First-principles data

InGaZnO4 quenched into the amorphous state at 270 K ps⁻¹, O atom (bonded to 3 In; 3.49 Å from the defect) at interstitial H (charge -1; as H on metal; nearest metals Ga at 1.7 Å, Zn at 1.8 Å, Zn at 2.6 Å, In at 3.0 Å and Ga at 3.1 Å); HSE06 on r²SCAN geometries (remark: such values missed their lab check; a learned potential made the glass; usually not the lowest form at this charge); ¹⁷O quadrupole coupling C_Q (eQV_zz/h) 4.52 MHz